DFT results

When Hf2FeNi (P4/mmm, No. 123) is calculated with DFT-r2SCAN, the optical dielectric constant (real part, 633 nm) is 3.8 and the ε″(633 nm) is 15. We ran DFT-r2SCAN on ScZrNi2Sn2 (R3m, No. 160) and found that its optical dielectric constant (real part, 633 nm) is 9.9 and its ε″(633 nm) is 15.